| crystal | space group | theory | θD from elastic constants [K] |
|---|---|---|---|
| tetragonal FrGaO₂ | I4̄2d | r²SCAN | 264.9 |
| TlSe-type KInS₂ | I4/mcm | PBEsol | 233.4 |
| Li4TiSnO6 | C2/m | SevenNet-0 (machine-learned potential) | 484.9 |
| Fe2RuCo3Ga6 | C2/m | SevenNet-l3i5 (machine-learned potential) | 331.4 |
| monoclinic YSc₃Al₄Si₄ | Cm | PBEsol | 550.0 |
| hexagonal InVSe₂ | P6̄m2 | HSE06 | 251.0 |
| tetragonal AlVPd₂ | P4/mmm | PBEsol | 422.3 |
| tetragonal MgZn₂Se₃ | I4̄m2 | optPBE-vdW | 255.4 |